Q: What does r2SCAN meta-GGA give for Al3InP2AsSb in Pm (remark: doubtful)?
A: The CBM effective mass is 0.32 m_0.

Q: What does r2SCAN meta-GGA give for B2Te5 in I4/m?
A: The ΔEf is 0.17 eV per atom.

Task: estimate the DFT (PBE) result for ZnCdSSe(11-20) in R3m (slab thickness = 4.0 Å).
Answer: E_vac − E_CBM 3.44 eV

Task: estimate the r2SCAN meta-GGA result for NiCoRu2(1 1 0) in Pmmm (slab thickness = 6.3 Å).
Answer: calculated VBM–CBM gap 0.00 eV

Q: What does DFT (PBEsol) give for Al substituting for Si (site 2 of 2) in Pd2Si in P-62m (16.7% Al)?
A: The lattice parameter a is 6.496 Å, the c lattice constant is 3.446 Å, the average bond length at the dopant site (9 nearest neighbors) is 2.510 Å and the volume change per atom is 0.765 %.

Task: estimate the r2SCAN+rVV10 result for a neutral tantalum-on-lithium antisite in TaLiO3 in Cmcm (periodic cell with 30 atoms).
Answer: total spin magnetic moment of the cell 2 Bohr magnetons and highest spin moment of any atom 0.570 Bohr magnetons

Q: What does PET-OMat-S (machine-learned potential) give for L12 Co3Ti(1 1 1) in Pm-3m (slab thickness = 8.2 Å)?
A: The surface energy is 2.25 J m⁻².

Task: estimate the r2SCAN meta-GGA result for rock-salt GdS(1 1 0) (slab thickness = 3.9 Å) (remark: not the ground state; doubtful).
Answer: near-Fermi-level density of states (DOS, window half-width ≈ 0.2 eV) 0.614 states/eV per atom and spin polarization around the Fermi energy 47.87 %

Task: estimate the DFT (PBEsol) result for the (11-20) surface of wurtzite GaP in P63mc (7.7 Å film).
Answer: surface energy 0.77 J m⁻²
As measured, GaP (F-43m) has a surface energy of 1.5 J/m² (single crystal, (110) face, indentation bend fracture).

Task: estimate the DFT (PBE) result for β-MoGe2(0 0 1) in I4/mmm (slab thickness = 4.1 Å) (remark: doubtful: it includes the strain energy of another functional's geometry).
Answer: surface energy 1.35 J m⁻²

Task: estimate the PET-OMat-S+D3(BJ) (machine-learned potential) result for a neutral hafnium vacancy (site 2 of 2) in ZrHf3Se8 in P-3m1 (36 atoms per supercell, pure elements as reference).
Answer: formation enthalpy 7.14 eV

Q: What does DFT (PBE) give for Ga4PAs3 in R3m (-0.5% in-plane biaxial strain, (0001)-oriented (pseudocubic {111}))?
A: The lattice parameter a is 4.001 Å and the c lattice constant is 39.44 Å.

Q: What does DFT (PBE) give for Sn2ZnPt(11-20) in P-3m1 (slab thickness = 8.8 Å) (remark: doubtful)?
A: The near-Fermi-level density of states (DOS, window half-width ≈ 0.2 eV) is 0.529 states/eV per atom.

Task: estimate the rVV10 result for O substituting for C in C in Fmmm (1 in 48) (remark: doubtful).
Answer: total spin magnetic moment of the cell 0.219 Bohr magnetons and highest spin moment of any atom 0.022 Bohr magnetons

Task: estimate the revPBE result for Zn2PI(11-20) in R3m (slab thickness = 8.1 Å).
Answer: E_vac − E_CBM 3.25 eV

Q: What does vdW-DF-cx give for a neutral antimony vacancy in Ge2SbGaTe5 in P3m1 (periodic cell with 36 atoms) (remark: doubtful)?
A: The near-Fermi-level density of states (DOS, window half-width ≈ 0.4 eV) is 0.399 states/eV per atom.

Q: What does DFT (PBEsol) give for a neutral indium vacancy (site 2 of 2) in InSb-IV in Cmcm (periodic cell with 24 atoms)?
A: The average outward displacement of the defect's nearest neighbors is -0.033 Å and the largest displacement magnitude among host-lattice atoms is 3.043 Å.

Q: What does DFT (PBE) give for a mercury dopant on a gallium site in GaSc3N4 in R-3m (substituted fraction x = 1/4) (remark: doubtful)?
A: The total spin magnetic moment of the cell is 0.430 Bohr magnetons and the highest spin moment of any atom is 0.051 Bohr magnetons.

Q: What does DFT (PBEsol) give for a cadmium dopant on an indium site in corundum-type In2O3 in R-3c (substituted fraction x = 1/12)?
A: The calculated HOMO-LUMO energy gap ΔEHL is 0.000 eV.

Task: estimate the r2SCAN meta-GGA result for the (010) surface of HfZrN2 in C2/m (4.8 Å film) (remark: doubtful: it includes the strain energy of another functional's geometry).
Answer: surface energy 2.97 J m⁻²

Task: estimate the r2SCAN+rVV10 result for Hf substituting for W in WMoO4 in P-6m2 (1 in 4).
Answer: calculated HOMO-LUMO energy gap ΔEHL 0.000 eV

Task: estimate the RPBE result for Heusler Ni2MnSb(1 1 0) in Fm-3m (slab thickness = 8.4 Å).
Answer: near-Fermi-level density of states (DOS, window half-width ≈ 0.2 eV) 0.655 states/eV per atom, spin polarization around the Fermi energy -16.19 % and highest spin moment of any atom 4.254 Bohr magnetons

Q: What does DFT (PBEsol) give for Ge3Si6C(0 1 0) in Cm (slab thickness = 5.6 Å)?
A: The work function is 4.86 eV.

Task: estimate the SevenNet-0 (machine-learned potential) result for IrRhO4 in Cmmm (remark: without LO-TO splitting).
Answer: highest phonon wavenumber at q = 0 (without LO–TO splitting) 675 cm^-1

Task: estimate the SevenNet-l3i5 (machine-learned potential) result for GaLuB4 in Cmmm.
Answer: compression modulus 181 GPa

Q: What does DFT (PBE) give for Ag3Mg in I4/mmm?
A: The near-Fermi-level density of states (DOS, window half-width ≈ 0.2 eV) is 0.276 states/eV per atom and the average band velocity magnitude at EF is 13.42 10⁵ m/s.

Task: estimate the PET-OMat-S (machine-learned potential) result for GaNi2As in Pmc2_1 (remark: without LO-TO splitting).
Answer: highest phonon wavenumber at q = 0 (without LO–TO splitting) 273 cm^-1

Q: What does DFT (PBEsol) give for AlBNP(0 1 0) in Cm (slab thickness = 4.6 Å)?
A: The surface energy is 1.06 J m⁻².

Q: What does r2SCAN meta-GGA give for neutral copper at an interstitial site in wurtzite ZnO in P6_3mc (36-atom simulation cell, Zn-rich chemical potentials) (remark: doubtful: it includes the strain energy of another functional's geometry)?
A: The formation enthalpy is 3.09 eV.

Task: estimate the HSE06@PBE result for BaSeS(0 1 0) in Cc (slab thickness = 9.6 Å).
Answer: calculated VBM–CBM gap 2.30 eV

Q: What does r2SCAN+D3(BJ)-ATM give for an oxygen dopant on a nitrogen site (site 4 of 4) in Mo3Ta3N4 in P4mm (dopant: O, 25%)?
A: The near-Fermi-level density of states (DOS, window half-width ≈ 0.4 eV) is 0.305 states/eV per atom.

Q: What does PET-OMat-S (machine-learned potential) give for Fe2TiC in Fm-3m?
A: The volume per atom is 9.8 A^3/atom.